With optB88-vdW//rev-vdW-DF2, we obtain for hydrogen transfer to the surface (SiH2Cl2* → SiHCl2* + H*) on Si-terminated NbSi2(10-12) with an initial Si adatom density of 13.7 nm⁻² (in-plane cell area 1.53 nm²) (remark: the same calculation in rev-vdW-DF2 missed its lab check on clean surfaces' barriers; the layer has a lower arrangement that the search missed; the surface itself rearranges; it binds differently on the clean surface) a ΔE_TS relative to the clean surface (gas-phase reference for both) of 0.87 eV. With r2SCAN+rVV10, we obtain for the etch step (*NH)SiF3 + HF(g) → *NH2 + SiF4(g) (HF breaking the last Si-N back bond) on α-cristobalite SiO2(101) with 4.9 single silanols per nm² (1.63 nm² cell) (remark: the reference surface relaxed to a lower form; the saddle covers only part of the step) a Si-F distance at the transition state (a bond that the reaction forms) of 2.28 Å, a N-H distance at the transition state (a bond that the reaction forms) of 1.19 Å, a scissile F–H bond length in the transition structure of 1.26 angstrom, a scissile Si–N bond length in the transition structure of 1.78 angstrom and a lower bound on the imaginary frequency of the transition state of 572 cm⁻¹. Calculations on tetragonal (P4mm) PbZr0.5Ti0.5O3(001) sandwiched between short-circuited Al(001) electrodes (16 cation planes thick, ending in (Zr,Ti)O2 below and PbO above, ordered alloy, fcc Al strained to fit the film, abrupt single-domain model, polarized toward the top interface) with TASK on r2SCAN+rVV10 geometries (remark: the same calculation in HSE06 missed its lab check; an electrode reconstructed; carriers spilled into the film in r2SCAN+rVV10, so barriers and fields reflect a pinned band edge, not the interface) yield a Schottky barrier for electrons Φ_Bn (P away from the contact) of -0.23 eV, a Φ_n (P pointing toward the interface) of 1.03 eV, a hole barrier Φ_h at the interface with negative bound polarization charge of 3.63 eV and a hole Schottky barrier height with polarization pointing toward the interface of 2.36 eV. Calculations on Hf(NMe2)4 adsorbed on AlN(0001), with OH on three in four of the top Al atoms and H2O on the rest (coverage 1.00 per nm², reacted: HfC8H26N4 (with H2 from the surface, on O), 1 C-H bond opened and 1 N-H bond formed) with HSE06-D3//r2SCAN+rVV10 (remark: not checked against measurements; the slab has an unscreened polarization field; the surface is metastable, as it has a lower form; other products may be lower) yield a reaction energy for chemisorption from the gas, with reaction at the surface (negative = exothermic) of -2.11 eV. With r2SCAN, we obtain for the 102 O atoms in amorphous mixed oxide of indium, gallium and zinc in the atomic proportions 2:3:1 (quenched sample no. 5, free of defects) (remark: not checked against measurements; a learned potential made the glass) an initial-state O 1s core-level shift (CLS) averaged over the 4 sites bonded to 1 In, 1 Ga and 2 Zn and referenced to the mean binding energy of all O sites of 0.18 eV. Calculations on the hydrolysis of the Si-Si bond in SiF3-SiH(SiH3)2 (a cluster model of silicon) in aqueous solution (associative pathway in pure water, 3 extra explicit H2O) with ωB97M-V/SMD//B3LYP-D4 (remark: this method missed its lab check) yield a gas-phase electronic term ΔE‡_gas of the Gibbs energy of activation at 25 °C of 89.7 kJ mol⁻¹, a contribution of implicit solvation to the free energy of activation at 25 °C of -60.8 kJ mol⁻¹, a contribution of the zero-point energy change to the free energy of activation at 25 °C of 2.2 kJ mol⁻¹, a thermal enthalpy term ΔH‡_therm of the Gibbs energy of activation at 25 °C of -0.5 kJ mol⁻¹ and a −TΔS contribution to ΔG‡ at 25 °C of 45.0 kJ mol⁻¹. Calculations on C at interstitial positions of the Σ5 (310)[001] symmetric tilt grain boundary in fcc Cu (uniaxial tensile strain along the GB normal at 0 K with fixed transverse dimensions, one carbon atom per 0.20 nm² of GB, bicrystal of 40 sites, 3.6 Å wide at its narrowest, 12 Å between GBs, strain measured from the undoped bicrystal's length) with r2SCAN yield a bond length of the Cu–Cu neighbors most stretched under load at peak stress of 4.19 angstrom, a maximum cavity radius at peak stress, measured to the closest nucleus of 2.3 angstrom and a maximum sideways shift between adjacent atoms at the stress peak of 0.6 angstrom. With r2SCAN+rVV10//rev-vdW-DF2, we obtain for the reaction Al(Me-amd)I* → Al(Me-amd)* + I* on Al/Cu-terminated η2-CuAl(001) (axes b < c < a) (Me-amd: N,N'-dimethylacetamidinate) (remark: the same calculation in rev-vdW-DF2 missed its lab check; the saddle has no imaginary mode on a rigid slab; the top lies below the separated reactants or products) an E_a from the adsorbed reactant of 0.80 eV. Calculations on gaseous MoCl4(PMe3)2 (name: tetrachlorobis(trimethylphosphine)molybdenum) with binary-encounter-Bethe (BEB) theory on Hartree-Fock orbitals with an ωB97M-V threshold (remark: not checked against measurements; its ionization threshold is unsure) yield a 8 eV total electron ionisation (EI) cross-section of 0.00457 Å², a 10 eV total electron ionisation (EI) cross-section of 0.467 Å² and a 12 eV total electron ionisation (EI) cross-section of 1.62 Å². Calculations on P substituting for Ni at the metastable form of the coincidence interface of Si-terminated NiSi2(111) with N-terminated TiN(111) (most favorable segregation site, 1 solute per 0.88 nm², supercell with 7:12 surface cells, rotation angle 10.9°, in-plane strains in TiN of -2.8% and -2.8%) with r2SCAN (remark: an idealized interface, with no sites tried inside the TiN; the clean interface may be only metastable) yield a shortest P–Ni interatomic distance involving the solute of 2.19 angstrom, a shortest P–Si interatomic distance involving the solute of 2.27 angstrom, a shortest P–N interatomic distance involving the solute of 2.54 angstrom, a Bader charge on the P solute atom of -1.11 e and a Voronoi volume V_V of solute P of 14.0 Å3. With r2SCAN on HSE06 geometries, we obtain for F on O's site next to Y on Hf's site in HfZrO4 (Pc) (polar orthorhombic phase, Hf and Zr in alternate (001) planes, charge -1, spin 1/2, on the O site with 1 Hf and 2 Zr at a mean 2.11 Å, about C1 symmetry, nucleus: O with 2 Zr at 2.14 to 2.17 Å and 2 Hf at 2.14 to 2.19 Å, 2.17 Å from the atom with the most spin) (remark: this charge is never the stable one) a quadrupolar coupling constant χ of oxygen-17 of -0.80 MHz and a spin density integrated over the atom's Voronoi cell of 0.082 electrons. Calculations on Hg on Ga's site in β-Ga2O3 (C2/m) (charge 0, spin 1/2, on the Ga site with 6 O at a mean 2.00 Å, about C1 symmetry, nucleus: O with 2 Ga at 1.82 Å and 1 Hg at 2.10 Å, 2.1 Å from the atom with the most spin) with DD-PBE0 on HSE06 geometries yield an isotropic ¹⁷O hyperfine constant A_iso of -65.1 MHz, a ¹⁷O dipolar hyperfine coupling T (A∥ = a_iso + 2T) of -22.4 MHz, a quadrupolar coupling constant χ of oxygen-17 of 8.13 MHz and a spin density integrated over the atom's Voronoi cell of 0.132 electrons. With HSE06, we obtain for a Ga dangling bond (backed by three As) near the interface of Al2O3 on In0.5Ga0.5As(110) (0.8 Å into the In0.5Ga0.5As from interface 2, the lower (110) face of In0.5Ga0.5As against Al2O3, total charge 0, reaction: Ga-H → bare Ga + H in a nearby bond) (remark: one path at one site in one model; the bonds that change differ from those named; the products have a lower arrangement; not checked against measurements) an energy of the transition state relative to the final state of 0.49 eV and a ΔE_rxn of 1.04 eV. With r2SCAN, we obtain for a Zn atom (bonded to 4 O; 2.48 Å from the defect) at interstitial H (charge -1; as a hydroxyl; nearest metals Zn at 2.5 Å, Ga at 2.5 Å, Zn at 2.6 Å, Zn at 2.7 Å and Zn at 3.0 Å) in Ga-Zn-O in the amorphous phase (Ga:Zn at. ratio 1:2) (remark: such values missed their lab check; a learned potential made the glass; metals trap two of the electrons, and in HSE06 such forms are almost never as stable as charge +1; includes a lasting rearrangement of the glass) a QCC C_Q for Zn-67 of 28.5 MHz and an electric-field-gradient (EFG) asymmetry η of 0.33. With G0W0@ωB97X-D3(BJ)//ωB97X-D3(BJ), we obtain for gaseous Rh(iPr-amd)(CO)2 (name: dicarbonyl(N,N'-diisopropylacetamidinato)rhodium) (remark: not checked against measurements) an E_B of occupied level 19 (numbered from the HOMO, degenerate levels grouped) of 15.7 eV, an E_B of occupied level 20 (numbered from the HOMO, degenerate levels grouped) of 16.4 eV, an E_B of occupied level 21 (numbered from the HOMO, degenerate levels grouped) of 16.8 eV, an E_B of occupied level 22 (numbered from the HOMO, degenerate levels grouped) of 17.5 eV, an E_B of occupied level 23 (numbered from the HOMO, degenerate levels grouped) of 18.8 eV and an E_B of occupied level 24 (numbered from the HOMO, degenerate levels grouped) of 18.8 eV. Calculations on gaseous TeO2Br (name: bromodioxotellurium) with binary-encounter-Bethe (BEB) theory on G0W0 levels//ωB97X-D3(BJ) (remark: not checked against measurements) yield an electron-impact ionisation rate coefficient for Maxwellian electrons at kT = 2 eV of 2e-16 m³/s, an electron-impact ionisation rate coefficient for Maxwellian electrons at kT = 3 eV of 2e-15 m³/s, an electron-impact ionisation rate coefficient for Maxwellian electrons at kT = 5 eV of 1.4e-14 m³/s and an electron-impact ionisation rate coefficient for Maxwellian electrons at kT = 10 eV of 7.6e-14 m³/s. With r2SCAN, we obtain for O bound to the N vacancy in hexagonal NbN (P-6m2) (O adjacent to 6 Nb and 2 N, including the cost of creating the vacancy, H2O as O source with H2 as by-product, elemental reservoir for the removed N) (remark: not checked against measurements) a solution energy without ZPE correction of 1.10 eV and a solution energy E_sol including zero-point energy of 0.88 eV. Calculations on an O atom (bonded to 1 In, 1 Ga and 1 Zn at 1.85 to 2.03 Å) in amorphous mixed oxide of indium, gallium and zinc in the atomic proportions 3:2:1 (quenched sample no. 6, free of defects) with LAK on r2SCAN geometries (remark: such values missed their lab check; a learned potential made the glass) yield a ¹⁷O NMR quadrupolar coupling parameter C_Q of 5.11 MHz. With HSE06, we obtain for Ge substituting for Zr paired with Sr substituting for Zr in monoclinic ZrO2 (charge -1, spin 1/2, about C1 symmetry, nucleus: O with 1 O at 2.12 Å and 3 Zr at 2.13 to 2.16 Å, with the most spin) (remark: this charge is never the stable one) a N_p↑ − N_p↓ in the atom's PAW sphere of 0.431 electrons. Calculations on adsorbed CN on the Al-terminated ZrAl3(110) slab in the D0₂₃ structure with rev-vdW-DF2 yield a shortest C–Al bond length between adsorbate and surface of 2.00 angstrom, a shortest N–Al bond length between adsorbate and surface of 2.03 angstrom and a d_C–N of the adsorbed species of 1.19 angstrom. Calculations on the aqueous cleavage of the Si-As bond of SiF3-AsH2 (a cluster model of arsenic-doped silicon) by HF (3 further explicit waters, etchant at 1 mol/L, associative path) with LC-ωPBE-D3(BJ)/SMD//B3LYP-D4 (remark: this method missed its lab check) yield an activation free energy at 25 °C (largest rise from the reactants or any earlier minimum) of 43.4 kJ mol⁻¹ and a per-bond log10 TST rate (rate in s⁻¹) for 1 M etchant at T = 25 °C of 5.2. With r2SCAN with semicore states, we obtain for an O atom (bonded to 1 In, 1 Ga and 1 Zn at 1.84 to 2.11 Å) in amorphous In-Ga-Zn oxide (In:Ga:Zn = 1:1:4) (defect-free, quenched sample 6) (remark: such values missed their lab check; a learned potential made the glass) a ¹⁷O NMR quadrupolar coupling parameter C_Q of 4.02 MHz. With rev-vdW-DF2, we obtain for CH3Br/HfSi(210) (Si termination, lattice parameters b < c < a) a shortest Br–Hf bond length between adsorbate and surface of 2.78 angstrom, a d_C–H of the adsorbed species of 1.09 angstrom and a d_C–Br of the adsorbed species of 2.00 angstrom. With r2SCAN, we obtain for an H atom (neighbours Ga at 1.54 Å (which has 3 O); nearest O at 2.27 and 2.75 Å) at an O vacancy holding one H (charge 0; as H on metal; the missing O was bonded to 2 In and 1 Ga; nearest metals In at 2.0 Å, Ga at 2.2 Å, Ga at 2.9 Å, In at 3.3 Å and In at 3.6 Å) in In-Ga-O in the amorphous phase (In:Ga at. ratio 3:1) (remark: a learned potential made the glass; it may ionize in a larger cell; this form is never the stable one in HSE06) a N_s↑ − N_s↓ in the atom's PAW sphere of 0.009 electrons.